DFT results

According to transition-state theory on optB88-vdW//r²SCAN+rVV10, the reaction C12H28NSi* + H2 → SiMe2(nOct)(NMe2) + H* at a full inhibitor layer of (dimethylamino)dimethyl(octyl)silane (bound by SiMe2(nOct)(NMe2) → SiC12H28N* + ½ H2; 1.3 per nm²) on Cu(111) (clean surface) (1.48 nm² supercell, gas pressure 10 Pa) (remark: r2SCAN+rVV10 missed its lab check on layers' densities and losses) has a Arrhenius activation energy of desorption of the gaseous product (250 °C) of 1.74 eV and a log10 of the rate constant of desorption of the gaseous product in s⁻¹ (250 °C) of 3.4.
At the transition-state theory on r²SCAN+rVV10 level, the reaction O-H* + HfCp(OMe)3 → O-Hf(C5H5)(OMe)2* + MeOH (HfCp(OMe)3 = (cyclopentadienyl)trimethoxohafnium) at a full inhibitor layer of aniline (bound by aniline + OH* → C6H6N* + H2O; 4.2 per nm²), less one molecule per cell, on OH-terminated amorphous HfO2 (6.7 OH nm⁻²) (1.19 nm² supercell, gas pressure 10 Pa) (remark: not checked against measurements; from a constrained structure, not a true saddle; one patch of a glass that a learned potential made; the top may be a constrained point on the way into the layer; with estimated vibrations) shows a Arrhenius activation energy of the reaction from the adsorbed state (250 °C) of 0.65 eV, a log10 of the prefactor of the reaction from the adsorbed state in s⁻¹ (250 °C) of 12.1, a log10 of the rate constant of the reaction from the adsorbed state in s⁻¹ (250 °C) of 5.8, a log10 of the reverse rate constant in s⁻¹ (250 °C) of 5.6 and a log10 of the reaction probability per collision (250 °C) of -4.1.
At the transition-state theory on rev-vdW-DF2//r²SCAN+rVV10 level, the reaction HfCp(NMe2)3 → Hf(C5H5)(NMe2)2* + NMe2* (HfCp(NMe2)3 = (cyclopentadienyl)tris(dimethylamido)hafnium) at a full inhibitor layer of butyltrihydroxysilane (bound by Si(nBu)(OH)3 → SiC4H11O3* + ½ H2; 5.1 per nm²), less one molecule per cell, on Ru(0001) (clean surface) (1.57 nm² supercell, gas pressure 10 Pa) (remark: not checked against measurements; from a constrained structure, not a true saddle; the reference layer relaxed to a lower form; with estimated vibrations) shows a log10 of the rate constant of the reaction from the adsorbed state in s⁻¹ (250 °C) of -42.3.
At the optB88-vdW//r²SCAN+rVV10 level, the reaction O-H* + HfCl4 → O-HfCl3* + HCl at a full inhibitor layer of butylphosphonic acid (bound by BuPO3H2 + OH* → PC4H10O3* + H2O; 1.4 per nm²) on amorphous WO3 with 4.1 OH per nm² (a model of tungsten's native oxide) (1.46 nm² cell) (remark: not checked against measurements; one patch of a glass that a learned potential made) shows a transition-state energy (relative to the separated reactants) of -0.46 eV, an activation barrier (from the adsorbed state) of 0.76 eV, a shift of the transition-state energy by the inhibitor (inhibited less uninhibited surface, each at its best site) of 0.32 eV, a reaction energy (from the separated reactants to the adsorbed products) of -1.19 eV and a reaction energy (from the separated reactants to the separated products) of -0.79 eV.